{"compound": "Au1 Bi1 Sr2", "space_group": "Fm-3m", "method": "r2SCAN+rVV10, from the elastic constants", "polycrystalline longitudinal sound velocity [km/s]": 3.03, "vt (polycrystal) [km/s]": 1.73, "Debye temperature θD calculated from elastic constants [K]": 180}
{"compound": "F48 Ge7 Pb8 V1", "space_group": "P-1", "method": "r2SCAN, from the elastic constants", "polycrystalline longitudinal sound velocity [km/s]": 2.55, "vt (polycrystal) [km/s]": 1.54, "Debye temperature θD calculated from elastic constants [K]": 187}